Crystal  Symmetry  Case  Method  Result
Ca5As3F  I4/mcm, #140  -  HSE06 + spin-orbit coupling  σ/τ at zero doping and T = 900 K 0.00067 ×10¹⁸ per Ω m s
SrMgP3O2N5  P21/c  -  DFT-r2SCAN  1D u_rms(Sr) at 0 K 0.043 Å; 1D u_rms(Mg) at 0 K 0.051 Å; 1D u_rms(P) at 0 K 0.038 Å; 1D u_rms(O) at 0 K 0.055 Å; 1D u_rms(N) at 0 K 0.053 Å
Li3GaSiO5  Pna21  -  DFT-r2SCAN  dimensionless Fröhlich coupling strength for electrons 1.96; electron polaron binding energy Ep 173 meV; polaron effective mass m*p (electron) 0.85 m0; effective longitudinal optical phonon frequency 86 meV
RhMgF6  P312, #149  -  r2SCAN and HSE06  largest longitudinal piezoelectric stress constant 0.14 C m⁻²; maximum longitudinal piezoelectric strain coefficient 3.1 pC/N; max. shear d coefficient 8.3 pC/N; hydrostatic charge coefficient dh (absolute value) 0.0 pC/N; maximum longitudinal piezoelectric voltage coefficient 61.5 mV m/N; square of the maximum thickness-mode electromechanical coupling factor 0.4 %
Ga2Ta3  P4/mbm, #127  holes  HSE06 + spin-orbit coupling  largest ratio of power factor to scattering time at 300 K 1.8 ×10¹⁰ W/(m K² s); largest ratio of power factor to scattering time at 600 K 6.9 ×10¹⁰ W/(m K² s); largest ratio of power factor to scattering time at 900 K 13 ×10¹⁰ W/(m K² s)
Ti2MgO5  Cmc2_1, #36  -  DFT-r2SCAN  elastic stiffness C11 322 GPa; elastic stiffness C12 142 GPa; elastic stiffness C13 134 GPa; elastic stiffness C22 267 GPa; elastic stiffness C23 84.1 GPa; elastic stiffness C33 301 GPa
HgCu2SiSe3S  Cm, #8  -  DFT-r2SCAN  high-frequency dielectric constant 10.5; ε0 − ε∞ 5.08; RI 3.23; optical birefringence 0.228; reflectance R (hν < Eg) 0.278; αe 31.4 Å³ per formula unit
PtMgBa3O6  R-3c, #167  -  DFT-r2SCAN  F_vib(50 K) 52 meV/atom; F_vib(100 K) 50 meV/atom; F_vib(200 K) 37 meV/atom; F_vib(298 K) 16 meV/atom; F_vib(600 K) -88 meV/atom; F_vib(1000 K) -283 meV/atom